{"formula": "AgVAs2S6", "sg": "P1", "xc": "spin-polarised G₀W₀@HSE06 (with r²SCAN+U's spin-orbit coupling added)", "splitting between majority- and minority-spin CBMs (HSE06-based G0W0, SOC included) [eV]": 0.54, "HSE06+G0W0 band gap with spin-orbit coupling [eV]": 1.98, "separation between the CBM and the lowest empty d state in spin-orbit-corrected one-shot GW starting from HSE06 [eV]": 0.00}